Simulation summary

With PET-OMat-S (machine-learned potential), we obtain for FeV2 [I4/mmm] (at the lattice parameters of V2Ru) a Voigt–Reuss–Hill shear modulus of 61.08 GPa, an E_Hill of 164.2 GPa, a single-crystal elastic constant C11 of 258.4 GPa, a single-crystal elastic constant C12 of 155.7 GPa, a single-crystal elastic constant C13 of 120.3 GPa and a single-crystal elastic constant C33 of 270.8 GPa.
Calculations on AlHfNiPd [F-43m] with MACE-MPA-0 (machine-learned potential) yield an E_f of -0.7 eV per atom.